Calculated properties

crystal, symmetry, case, functional, remark, result
Be2RuPt, P4/mmm, at 8 GPa, DFT-PBEsol, -, volume change -3.092 %
rock-salt SnSb, Fm-3m, -0.5% uniaxial strain along [001], MACE-MPA-0 (machine-learned potential), without LO-TO splitting, highest Γ-point phonon frequency 66 1/cm